Simulation summary

| Compound | Case | Method | Remark | Result |
|---|---|---|---|---|
| Si(111) covered by 1 ML H (one per top Si atom) | etch step (*Si)3SiH + H2O(g) → (*Si)2SiH(OH) + *SiH (H2O breaking the Si-Si back bond), 1.15 nm² surface cell | transition-state theory on ωB97M-V//r²SCAN+rVV10 with a CCSD(T) cluster correction | r2SCAN+rVV10 missed its lab check on barriers | log10 of the rate of passing over the activation barrier in s⁻¹ per available site, gas reactant at 1 Torr, 25 °C -29.3; log10 of the rate of passing over the activation barrier in s⁻¹ per available site, gas reactant at 1 Torr, 250 °C -15.7; log10 of the rate of passing over the activation barrier in s⁻¹ per available site, gas reactant at 1 Torr, 600 °C -8.3 |
| amorphous SiO<sub>2</sub> surface bearing 4.1 OH per square nanometer | etch step (*O)2Si(OH)2 + H2O(g) → (*O)Si(OH)3 + *OH (H2O breaking the Si-O back bond, with a neighbouring group of the surface as the proton's relay; once the site has reacted with 1 H2O), initial coordination shell of the reacting Si: 4 O at 1.61, 1.63, 1.63 and 1.63 Å, scissile bond 1.63 Å, supercell area 1.45 nm² | transition-state theory on HSE06-D3(BJ)//r²SCAN+rVV10 with a CCSD(T) cluster correction | r2SCAN+rVV10 missed its lab check on barriers; one patch of a glass that a learned potential made; one site of one small amorphous model; the surface is metastable, as it has a lower form | log₁₀[r(1 Torr, 25 °C)/s⁻¹] for reaction from the gas phase (r per free site) -22.4; log₁₀[r(1 Torr, 250 °C)/s⁻¹] for reaction from the gas phase (r per free site) -12.4; log₁₀[r(1 Torr, 600 °C)/s⁻¹] for reaction from the gas phase (r per free site) -7.0; log10 k (k in s⁻¹, reaction from the adsorbed state, 25 °C) -22.2; log10 k (k in s⁻¹, reaction from the adsorbed state, 250 °C) -7.8; log10 k (k in s⁻¹, reaction from the adsorbed state, 600 °C) -0.2 |
| otherwise H-covered Si(110) | reaction SiHCl3(g) → SiHCl2* + Cl* (dissociative adsorption) at two bonded surface atoms (bare Ge and bare Ge), 1.25 nm² cell | transition-state theory on HSE06-D3(BJ)//r²SCAN+rVV10 with a ωB97M-V cluster correction | r2SCAN+rVV10 missed its lab check on barriers | log10 of the gas-surface reaction rate in s⁻¹ per free site at a reactant gas pressure of 1 Torr and 400 °C 0.2; log10 of the gas-surface reaction rate in s⁻¹ per free site at a reactant gas pressure of 1 Torr and 600 °C 0.4; log10 of the gas-surface reaction rate in s⁻¹ per free site at a reactant gas pressure of 1 Torr and 800 °C 0.6; log10 of the gas-surface reaction rate in s⁻¹ per free site at a reactant gas pressure of 1 Torr and 1000 °C 0.7; log10 of the surface reaction rate constant in s⁻¹, starting from the adsorbed state, at 400 °C 8.0; log10 of the surface reaction rate constant in s⁻¹, starting from the adsorbed state, at 600 °C 8.8 |